Computed values

Crystal  System  Functional  Remark  Result
a free-standing (100) film of 6 cation layers cut from monoclinic (P21/c) Hf0.5Zr0.5O2  Hf and Zr in alternate planes, with 2 × (O replaced by 2 F) on each face per 27 Å² cell  HSE06 on r2SCAN+rVV10 geometries  not checked against measurements; the k-mesh can miss a band edge  E_vac − E_CBM(bulk) averaged over both faces 3.01 eV
a free-standing (100) film of 6 cation layers cut from non-polar orthorhombic (Pbcn) HfO2  indexed on a 4.9 × 5.7 × 5.2 Å cell, with 1 × (O replaced by 2 F) on each face per 30 Å² cell  one-shot HSE06 on r2SCAN+rVV10 orbitals and geometries  not checked against measurements; the k-mesh can miss a band edge  E_vac − E_CBM(bulk) averaged over both faces 3.00 eV
isolated slab with 3 metal-atom layers built from bulk ferroelectric Pca21 ZrO₂ in the (111) orientation  polar along c, each face carrying 4 × 2 F in place of 4 O per 46 Å²  one-shot HSE06 on r2SCAN+rVV10 orbitals and geometries  not checked against measurements; it may have no barrier to the lower form; only metastable; the k-mesh can miss a band edge  bulk-referenced electron affinity (positive polarization face) 4.42 eV; bulk-referenced electron affinity (negative polarization face) 4.93 eV